DFT results

Ag3Br2Cl2 [P-1] by mBEEF -> density of states N(E) averaged over approximately E_F ± 0.2 eV 0.293 states/eV per atom
TiAl5 [C2/m] by PBEsol -> density of states N(E) averaged over approximately E_F ± 0.2 eV 0.697 states/eV per atom
MnAuCuAl [F-43m], (110) surface, 8.6 Å film by PBEsol -> density of states N(E) averaged over approximately E_F ± 0.2 eV 0.469 states/eV per atom, maximum spin magnetic moment on a single atom 3.937 μB
fcc platinum(110), thickness t = 9.7 Å by TM -> density of states N(E) averaged over approximately E_F ± 0.2 eV 1.806 states/eV per atom
Sn6AuPdSb2, (100) film, ≈12-Å-thick layer, indices in the ordered crystal's lattice basis by r²SCAN -> density of states N(E) averaged over approximately E_F ± 0.2 eV 0.393 states/eV per atom
Ge5Te6 [C2/m], (110) surface, 17.5 Å film by PBEsol (remark: doubtful: the cells may differ in a second way, such as a distortion that only some of them made, so their differences needn't come from the stated change) -> density of states N(E) averaged over approximately E_F ± 0.2 eV 0.384 states/eV per atom
Cr3N(11-20) [P6322], thickness t = 9.2 Å by HSE12s -> density of states N(E) averaged over approximately E_F ± 0.2 eV 0.467 states/eV per atom
Heusler TiPd2Al [Fm-3m], (110) surface, 15.3 Å film by HSE06 -> density of states N(E) averaged over approximately E_F ± 0.2 eV 0.477 states/eV per atom
Ti3Te, (111) film, ~7 Å thick, outermost Ti replaced by Hf by r²SCAN -> density of states N(E) averaged over approximately E_F ± 0.2 eV 0.858 states/eV per atom
V2PdS2Se4 [C2/m], sheet, 2-layer by optPBE-vdW -> density of states N(E) averaged over approximately E_F ± 0.2 eV 0.281 states/eV per atom
MgLaPd4In2 [R-3m], (11-20) surface, 9.1 Å film by PBEsol -> density of states N(E) averaged over approximately E_F ± 0.2 eV 0.523 states/eV per atom
Mo2Nb(110) [I4/mmm], thickness t = 9.0 Å by HSE06 (remark: doubtful) -> density of states N(E) averaged over approximately E_F ± 0.2 eV 0.639 states/eV per atom
Ti5Te4(101) [I4/m], thickness t = 13.8 Å by PBEsol -> density of states N(E) averaged over approximately E_F ± 0.2 eV 0.945 states/eV per atom
Ni4Pt3(11-20) [R3m], thickness t = 6.6 Å by r²SCAN -> density of states N(E) averaged over approximately E_F ± 0.2 eV 0.724 states/eV per atom, spin polarization P close to the Fermi level -50.60 %, maximum spin magnetic moment on a single atom 1.248 μB
SnHf5Sb2(101) [I4/mcm], thickness t = 5.0 Å by PBEsol -> density of states N(E) averaged over approximately E_F ± 0.2 eV 0.960 states/eV per atom
Ba4PdAu [C2/c], (001) surface, 9.5 Å film by optB88-vdW -> density of states N(E) averaged over approximately E_F ± 0.2 eV 0.732 states/eV per atom